Calculations on rhombohedral AlIn2ScN4 (#160) with GGA-PBEsol yield a volume of 11.1 Å³ per atom.
With r²SCAN, we obtain for monoclinic Al2CdTe2Se2 (#5) a volume of 29.6 Å³ per atom.
Calculations on orthorhombic WMoGe4 (#65) with vdW-DF3-opt1 yield a volume of 15.0 Å³ per atom.
With SevenNet-0 (machine-learned potential), we obtain for monoclinic Al2CuSe3I (#8) a volume of 25.9 Å³ per atom.
Calculations on tetragonal Sc2Y4ZnMgN2 (#139) with SevenNet-l3i5 (machine-learned potential) yield a volume of 21.1 Å³ per atom.
Calculations on monoclinic AlW2C (#8) with HSEsol yield a volume of 12.8 Å³ per atom.
Calculations on tetragonal ScYSb (#129) with LDA yield a volume of 24.0 Å³ per atom.
With MS-B86bl, we obtain for cubic GaIrBe4 (#216) a volume of 9.6 Å³ per atom.
With optB88-vdW, we obtain for Li2PtSn (F-43m) a volume of 16.4 Å³ per atom.
Calculations on monoclinic PbSnAu2Ag2O4 (#5) with r²SCAN yield a volume of 17.4 Å³ per atom.
Calculations on NaAg3TiS4 (P-43m) with GGA-PBEsol yield a volume of 23.2 Å³ per atom.
Calculations on YInSTe (R3m) with PET-MAD-S 1.6 (machine-learned potential) yield a volume of 30.2 Å³ per atom.
With GGA-PBEsol, we obtain for Ti5TaAl2C4 (P3m1) a volume of 12.5 Å³ per atom.
With PET-OMAD-S (machine-learned potential), we obtain for SrMg2PAs (I4mm) a volume of 22.9 Å³ per atom.
Calculations on rhombohedral ZnHg4SSe4 (#160) with Stillinger-Weber (force field) yield a volume of 26.3 Å³ per atom.
Calculations on monoclinic Ga2AsSb (#8) (+1.5% strain applied along the [100] axis) with GGA-PBEsol yield a volume of 25.7 Å³ per atom.